Formula, Space group, System, Theory, Remark, Isotropic ¹¹B hyperfine coupling a [MHz], Axial ¹¹B hyperfine coupling b (A∥ = a + 2b) [MHz]
boron nitride (BN), F-43m, "C dopant on a B site complexed with a missing N atom, charge +1, spin 1/2, about C3v symmetry, nucleus: B with 3 N at 1.52 to 1.54 Å, 2.75 Å from the atom with the most spin, mean of 3 alike", HSE06 hybrid DFT, in a test radical the isotropic part was over 25% off the all-electron value, 31.6, 5.01